Calculated properties

* lonsdaleite (carbon) in P6_3/mmc, No. 194, biaxial ε_∥ = +1%, (0001) plane: SCC-DFTB (tight binding) calculated band-gap energy 6.4 eV [observed: unstrained C (phase not stated): band gap 5.5 eV (293 K, insulating carbon)]
* sulfur (S) in P3_121, No. 152, ε_biax = +2.4% in the (11-20) plane, all other strains zero: PBE+D3(BJ) average distance from each atom to its closest neighbor 2.088 angstrom, minimum first-shell distance around S 2.088 angstrom, maximum first-shell bond length around sulfur 2.088 angstrom
* Ta4CoNi3Si4 in Pm, No. 6: MACE-MPA-0 (machine-learned potential) (remark: without LO-TO splitting) top zone-centre optical mode 420 1/cm
* Si3Ge2Sn in P3m1, No. 156: DFT (LDA) (remark: doubtful: the gap is so narrow that the bands may be inverted) harmonic mean of the directional hole effective masses 0.150 m_e
* PtNi2 in P-3m1, No. 164: PET-OMat-S (machine-learned potential) volume 13 Å^3/atom
* YTaO4 in P-4m2, at 9 GPa: DFT-PBE (V − V_0)/V_0 -4.751 %
* LaLuSe3 in C2/m, No. 12: DFT (r2SCAN) (remark: doubtful) electron effective mass m* 0.43 m_e
* ZnSnSeTe in P-6m2: r2SCAN+rVV10 (remark: doubtful: it includes the strain energy of another functional's geometry) E_form -0.2 eV/atom